Computed values

r2SCAN+rVV10 gives monoclinic Sr₂Ru₃O₁₀(100)/monoclinic AlWO₄(201̄) a shortest distance across the interface of 2.55 Å and an interfacial dipole of -1.54 eV.

r2SCAN+rVV10 gives cubic LuMg(100)/SiO₂(001) [P4₁2₁2] a shortest distance across the interface of 2.02 Å.

r2SCAN+rVV10 gives orthorhombic CaAg(010)/tetragonal HfO₂(100) a shortest distance across the interface of 2.24 Å and an interfacial dipole of 0.35 eV.

r2SCAN+rVV10 predicts that Fd-3m YPt2(110) on Pnma YAlO3(001) has a shortest distance across the interface of 2.17 Å and an interfacial dipole of 0.36 eV.

r2SCAN+rVV10 predicts that hexagonal Ti(101̄1)/orthorhombic GeS(100) has a shortest distance across the interface of 2.27 Å and an interfacial dipole of -0.68 eV.

r2SCAN+rVV10 predicts that rhombohedral Bi₃Se₄(0001)/trigonal Ba₃MgNb₂O₉(0001) has a shortest distance across the interface of 2.68 Å and an interfacial dipole of 0.67 eV.

r2SCAN+rVV10 predicts that hexagonal Dy(101̄0)/orthorhombic InVO₄(011) has a shortest distance across the interface of 2.16 Å and an interfacial dipole of -1.36 eV.

r2SCAN+rVV10 gives cubic RuAl(110)/orthorhombic Ca₂SnO₄(010) a shortest distance across the interface of 1.80 Å and an interfacial dipole of 0.72 eV.

r2SCAN+rVV10 predicts that TaN(101̄0) [P6̄m2]/cubic Li₂Se(110) has a shortest distance across the interface of 2.13 Å and an interfacial dipole of 0.59 eV.

r2SCAN+rVV10 gives cubic LaNi₂(110)/rhombohedral Zn₂SiO₄(112̄0) a shortest distance across the interface of 1.90 Å and an interfacial dipole of -2.48 eV.

r2SCAN+rVV10 gives Fd-3m YPt2(100) on Pnma BeAl2O4(101) a shortest distance across the interface of 2.18 Å and an interfacial dipole of 0.06 eV.

r2SCAN+rVV10 gives Im-3m Cr(100) on I-42d AgGaS2(101) a shortest distance across the interface of 2.32 Å and an interfacial dipole of -1.10 eV.